Simulation summary

Dy$_4$Cu$_6$S$_9$ in P$\bar{3}$m1, (30$\bar{3}$1) slab by DFT-r2SCAN => γ$_{surf}$ 0.49 J/m²
Ti$_7$Pt$_8$AlSi$_8$ in F$\bar{4}$3m by DFT-r2SCAN => calculated bandgap 0.00 eV